DFT results

AlH(N(CH3)2)2 adsorbed on Al-terminated Al3Ta(110); optB88-vdW//rev-vdW-DF2 (remark: the same calculation in rev-vdW-DF2 missed its lab check); adsorption energy (negative if bound): -3.01 eV; formation energy (against Al(s), CH4(g), NH3(g) and H2(g)): 0.37 eV
fully H-covered 4H-SiC(0001) with one adatom on each top Si site, butanethiol adsorbed, surface cell area 0.98 nm², p = 10 Pa; transition-state theory on HSE06-D3(BJ)//r2SCAN+rVV10 (remark: not checked against measurements; on the hexagonally stacked one of this polytype's two terraces); log10 of the equilibrium fractional coverage by the intact molecule, ignoring reactions (250 °C): -8.3